* amorphous Al2O3 surface bearing 7.2 OH groups per nm², reaction O-H* + MoO2Cl2 → O-MoO2Cl* + HCl at a full inhibitor layer of benzotriazole (bound by benzotriazole + OH* → C6H4N3* + H2O; 3.6 per nm²), lateral cell area: 1.11 nm²: r²SCAN+rVV10 (remark: not checked against measurements; one patch of a glass that a learned potential made; the slab has a lower form) E_TS relative to the separated reactants 0.98 eV, E_TS − E_IS, with the adsorbed state as initial state (IS) 1.48 eV, energy of the adsorbed products relative to the separated reactants 0.47 eV, reaction energy from the separated reactants to the separated products 1.00 eV
* amorphous SiO2 (densified), reaction Si-O + H2O → Si-OH + H-O of one molecule with one Si-O bond, single typical site: bond length 1.61 Å, Si under attack with 4 O neighbors, departing O with 2 Si neighbors and a bond angle of 143°: PBE0-D3(BJ) on r²SCAN+rVV10 geometries (remark: barely checked against measurements; the glass is a bond-switching model; probably about 0.2 eV too low, to judge by coupled cluster on molecules) TS energy (relative to the isolated molecule and bare glass) 1.73 eV
* clean Ru(0001), reaction [C4H10O3P]H* + HfCl4 → [C4H10O3P]HfCl3* + HCl at a full inhibitor layer of butylphosphonic acid (bound by BuPO3H2 → PC4H10O3* + ½ H2; 5.7 per nm²), lateral cell area: 1.57 nm²: optB88-vdW//r²SCAN+rVV10 (remark: not checked against measurements; a higher saddle may lie on the way; an unconfirmed saddle; the reference layer relaxed to a lower form) E_TS relative to the separated reactants 0.69 eV, E_TS − E_IS, with the adsorbed state as initial state (IS) 1.26 eV
* amorphous Si3N4 with 4.3 NH2 and 4.3 NH per nm², reaction N-H* + MoCl5 → N-MoCl4* + HCl at a full inhibitor layer of benzenethiol (bound by PhSH + NH2* → C6H5S* + NH3; 3.4 per nm²), 1.16 nm² cell: HSE06-D3(BJ)//r²SCAN+rVV10 (remark: not checked against measurements; its edge-sharing tetrahedra may be unusually reactive; one patch of a glass that a learned potential made; the slab has a lower form) E_TS relative to the separated reactants 1.94 eV, E_TS − E_IS, with the adsorbed state as initial state (IS) 2.57 eV, change in transition-state energy due to the inhibitor (inhibited − uninhibited, most favorable site on each) 3.21 eV, energy of the adsorbed products relative to the separated reactants 1.57 eV, reaction energy from the separated reactants to the separated products 1.12 eV